Computed values

Within DFT-HSE06, K<sub>3</sub>H<sub>2</sub>F [Immm, no. 71] is found to have a formation energy of -1.08 eV/atom.

Within WC, Zn-site Fe in monoclinic zinc tungstate (1 in 4) (remark: doubtful: it includes the strain energy of another functional's geometry) is found to have a substitution energy of 1.15 eV.

AgNa<sub>2</sub>Cl<sub>3</sub> [C2/m, no. 12] was studied in DFT-PBEsol, where its shear modulus (Hill average) equals 12.87 GPa, its Young's modulus (Hill average) equals 34.27 GPa, its Poisson's ratio (Hill average) equals 0.331, its longitudinal speed of sound in a polycrystal equals 3.877 km/s, its transverse speed of sound in a polycrystal equals 1.948 km/s and its elastic Debye temperature equals 234.9 K.

Within HISS, a (010)-oriented film of La<sub>2</sub>OS<sub>2</sub> (about 8 Å thick (on the ordered crystal's own axes), with Te for the outermost S) is found to have a calculated band gap of 1.56 eV.

Neutral Pt on the Sn site (6-fold site) in Sn<sub>4</sub>AgPt<sub>2</sub> [R-3m, no. 166] (28-atom cell) was studied in EV93, where its density of states within about 0.4 eV of the Fermi level equals 0.369 states/eV per atom.

Cu<sub>2</sub>AuTi [Fm-3m, no. 225] was studied in DFT (LDA) (remark: doubtful: it includes the strain energy of another functional's geometry), where its energy of mixing from AuCu and TiCu in the P4/mmm structure equals -172.6 meV/atom.

A (110)-oriented film of PbSbO<sub>2</sub>I (about 11 Å thick (on the ordered crystal's own axes), with Br for the outermost I) was studied in DFT-PBEsol, where its electron affinity equals 3.48 eV.

Within DFT-PBEsol, a neutral La-on-Mg antisite (next to 4 Ca and 4 La) in Ca3Mg4La [P4/mmm] (32-atom cell) is found to have a density of states within about 0.4 eV of the Fermi level of 0.951 states/eV per atom.